With r²SCAN+rVV10, we obtain for a top Zn atom (originally bonded to 5 F) carrying 2 CF3COO (the surface has 2 F fewer) on (110) surface of ZnF$_2$ (1.65 nm² cell) (remark: a state may be metastable) a Bader charge q of the zinc atom of 1.50 e, a Σq_Bader over the ligands of -1.42 e, an outward shift of the Zn atom of 0.13 Å, a d$_{min}$(Zn–surface) of 2.02 Å and a CN of Zn to the surface (remaining bonds, excluding ligands) of 4.